{"compound": "HfZrO4", "space_group": "Pc", "system": "La on Zr's site next to a vacancy of O, polar orthorhombic phase, Hf and Zr in alternate (001) planes, charge 0, spin 1/2, on the O site with 1 Hf and 2 Zr at a mean 2.11 Å, about C1 symmetry, nucleus: Hf with 6 O at 2.04 to 2.20 Å, with the most spin", "method": "PBEsol on HSE06 geometries", "net spin within the atom's Voronoi cell [electrons]": 0.239}